Computed values

intermetallic Ni$_8$Rh$_6$Zn in P$\bar{1}$, no. 2
functional: DFT (r2SCAN)
plasma frequency: 3.49 eV
√⟨v_F²⟩: 2.40 ×10⁵ m/s
ρλ: 12.5 ×10⁻¹⁶ Ω m²
ω$_p$,min: 3.09 eV
largest intraband plasma frequency: 3.93 eV
figure of merit ρλ along the optimal transport axis: 11.9 ×10⁻¹⁶ Ω m²

Ca2AgAu4Al3 in P-4m2
functional: DFT (r2SCAN)
plasma frequency: 5.42 eV
√⟨v_F²⟩: 7.45 ×10⁵ m/s
ρλ: 13.1 ×10⁻¹⁶ Ω m²
ω$_p$,min: 4.06 eV
largest intraband plasma frequency: 5.99 eV
figure of merit ρλ along the optimal transport axis: 10.7 ×10⁻¹⁶ Ω m²

MgCuSi (magnesium copper silicide) in C2/m, no. 12
functional: DFT (r2SCAN)
plasma frequency: 5.57 eV
√⟨v_F²⟩: 8.96 ×10⁵ m/s
ρλ: 14.7 ×10⁻¹⁶ Ω m²
ω$_p$,min: 4.92 eV
largest intraband plasma frequency: 5.93 eV
figure of merit ρλ along the optimal transport axis: 13.3 ×10⁻¹⁶ Ω m²

intermetallic Sc$_6$Mg$_2$Fe in Amm2, no. 38
functional: DFT (r2SCAN)
plasma frequency: 1.75 eV
√⟨v_F²⟩: 1.77 ×10⁵ m/s
ρλ: 32.2 ×10⁻¹⁶ Ω m²
ω$_p$,min: 1.12 eV
largest intraband plasma frequency: 1.99 eV
figure of merit ρλ along the optimal transport axis: 25.4 ×10⁻¹⁶ Ω m²

intermetallic Nb$_3$FeRu$_2$ in Cmmm, no. 65
functional: DFT (r2SCAN)
plasma frequency: 3.04 eV
√⟨v_F²⟩: 3.15 ×10⁵ m/s
ρλ: 19.0 ×10⁻¹⁶ Ω m²
ω$_p$,min: 2.77 eV
largest intraband plasma frequency: 3.20 eV
figure of merit ρλ along the optimal transport axis: 16.6 ×10⁻¹⁶ Ω m²

Mo2RhB2 in Immm
functional: DFT (r2SCAN)
plasma frequency: 4.28 eV
√⟨v_F²⟩: 4.46 ×10⁵ m/s
ρλ: 12.6 ×10⁻¹⁶ Ω m²
ω$_p$,min: 3.55 eV
largest intraband plasma frequency: 5.10 eV
figure of merit ρλ along the optimal transport axis: 9.21 ×10⁻¹⁶ Ω m²

intermetallic BaZnIn$_3$ in I$\bar{4}$m2, no. 119
functional: DFT (r2SCAN)
plasma frequency: 4.60 eV
√⟨v_F²⟩: 7.94 ×10⁵ m/s
ρλ: 19.2 ×10⁻¹⁶ Ω m²
ω$_p$,min: 3.83 eV
largest intraband plasma frequency: 4.94 eV
figure of merit ρλ along the optimal transport axis: 17.1 ×10⁻¹⁶ Ω m²

NiAs-type PtBi in P6$_3$/mmc, no. 194
functional: DFT (r2SCAN)
plasma frequency: 7.21 eV
√⟨v_F²⟩: 10.2 ×10⁵ m/s
ρλ: 9.92 ×10⁻¹⁶ Ω m²
ω$_p$,min: 6.56 eV
largest intraband plasma frequency: 7.52 eV
figure of merit ρλ along the optimal transport axis: 9.01 ×10⁻¹⁶ Ω m²

intermetallic Pt$_{15}$CuZn$_4$ in P4/mmm, no. 123
functional: DFT (r2SCAN)
plasma frequency: 5.56 eV
√⟨v_F²⟩: 4.51 ×10⁵ m/s
ρλ: 8.17 ×10⁻¹⁶ Ω m²
ω$_p$,min: 5.35 eV
largest intraband plasma frequency: 5.67 eV
figure of merit ρλ along the optimal transport axis: 7.72 ×10⁻¹⁶ Ω m²

intermetallic YAu$_3$ in Pmmn, no. 59
functional: DFT (r2SCAN)
plasma frequency: 4.58 eV
√⟨v_F²⟩: 6.94 ×10⁵ m/s
ρλ: 17.7 ×10⁻¹⁶ Ω m²
ω$_p$,min: 4.23 eV
largest intraband plasma frequency: 4.83 eV
figure of merit ρλ along the optimal transport axis: 15.5 ×10⁻¹⁶ Ω m²

MnVTe$_4$ (manganese vanadium telluride) in P2/m, no. 10
functional: r2SCAN+rVV10
plasma frequency: 2.75 eV
√⟨v_F²⟩: 4.85 ×10⁵ m/s
ρλ: 34.3 ×10⁻¹⁶ Ω m²
ω$_p$,min: 2.21 eV
largest intraband plasma frequency: 3.20 eV
figure of merit ρλ along the optimal transport axis: 25.0 ×10⁻¹⁶ Ω m²

intermetallic Ba$_4$Zn$_3$In in I4/mmm, no. 139
functional: DFT (r2SCAN)
plasma frequency: 3.62 eV
√⟨v_F²⟩: 5.10 ×10⁵ m/s
ρλ: 20.3 ×10⁻¹⁶ Ω m²
ω$_p$,min: 3.49 eV
largest intraband plasma frequency: 3.68 eV
figure of merit ρλ along the optimal transport axis: 19.5 ×10⁻¹⁶ Ω m²

Ba$_6$SnO$_2$ (barium tin oxide) in C2/m, no. 12
functional: r2SCAN+rVV10
plasma frequency: 1.05 eV
√⟨v_F²⟩: 2.11 ×10⁵ m/s
ρλ: 104 ×10⁻¹⁶ Ω m²
ω$_p$,min: 0.85 eV
largest intraband plasma frequency: 1.24 eV
figure of merit ρλ along the optimal transport axis: 76.7 ×10⁻¹⁶ Ω m²

intermetallic Ca$_2$CuGa$_6$ in P$\bar{3}$m1, no. 164
functional: DFT (r2SCAN)
plasma frequency: 5.39 eV
√⟨v_F²⟩: 7.37 ×10⁵ m/s
ρλ: 13.0 ×10⁻¹⁶ Ω m²
ω$_p$,min: 4.67 eV
largest intraband plasma frequency: 5.72 eV
figure of merit ρλ along the optimal transport axis: 12.0 ×10⁻¹⁶ Ω m²

intermetallic Co$_2$IrPt in R$\bar{3}$m, no. 166
functional: DFT (r2SCAN)
plasma frequency: 6.51 eV
√⟨v_F²⟩: 4.57 ×10⁵ m/s
ρλ: 6.57 ×10⁻¹⁶ Ω m²
ω$_p$,min: 4.51 eV
largest intraband plasma frequency: 7.31 eV
figure of merit ρλ along the optimal transport axis: 5.45 ×10⁻¹⁶ Ω m²

Sc6IrBi2 in P-62m
functional: DFT (r2SCAN)
plasma frequency: 1.72 eV
√⟨v_F²⟩: 2.22 ×10⁵ m/s
ρλ: 40.1 ×10⁻¹⁶ Ω m²
ω$_p$,min: 1.21 eV
largest intraband plasma frequency: 2.44 eV
figure of merit ρλ along the optimal transport axis: 20.4 ×10⁻¹⁶ Ω m²